DFT results

* Co1 I6 Sn2 (C2/m, No. 12): DFT-LDA largest spin moment on one atom 2.253 μB
* Hg1 Mg1 Te4 Zn2 (P-4m2, No. 115): r²SCAN+D4 computed smallest direct gap 1.191 eV